Simulation summary

According to r2SCAN, delafossite silver indium oxide (space group R-3m) has an isotropic shear modulus μ (Hill approximation) of 31.56 GPa, a Young's modulus E in the Hill approximation of 87.41 GPa, a c11 of 180.6 GPa, a c12 of 75.20 GPa, a c13 of 86.89 GPa and a c33 of 322.6 GPa.

At the PBEsol level, rhombohedral FrPtF6 (space group R-3m) shows a frequency of the lowest Γ-point optical mode (negative values denote imaginary frequencies) of 39.26 cm-1.

At the PBEsol level, orthorhombic BiPO4 (bismuth orthophosphate) (space group Cmcm) (at 6 GPa) shows a ⟨ε_∞⟩ of 4.385 and a directionally averaged long-wavelength refractive index of 2.094.

According to HSE12s, VPtSSe3 (space group Pm) has a net magnetization of 0.17 μB per atom.

According to PBEsol, tetragonal Si7C (space group I-42m) has a frequency of the lowest Γ-point optical mode (negative values denote imaginary frequencies) of 156.7 cm-1, a lattice thermal conductivity at room temperature, averaged over x, y and z of 73.66 W/(m K), a phonon thermal conductivity perpendicular to the c-axis at room temperature of 77.38 W/(m K), a lattice contribution to the c-axis thermal conductivity at room temperature of 66.23 W/(m K) and a Tr(κ_L)/3 at room temperature with zero isotopic mass variance of 77.04 W/(m K).

According to PBEsol, tetragonal Sr2CaMg3 (space group P4/mmm) has an electron-phonon resistivity at 300 K of 20.0 micro-ohm cm.

At the TM level, orthorhombic MgCd2Te3 (space group Cmc21) (-2.25% uniaxial strain along [001], other dimensions held) shows a computed band-gap energy of 1.72 eV.

According to PBEsol, RbBTiO4 (space group F-43m) has an isotropic shear modulus μ (Hill approximation) of 47.48 GPa, a Young's modulus E in the Hill approximation of 126.5 GPa, a ν (Hill average) of 0.332, an aggregate compressional wave velocity V_P of 7.667 km s⁻¹ and a transverse sound velocity v_t of the polycrystalline aggregate of 3.845 km s⁻¹.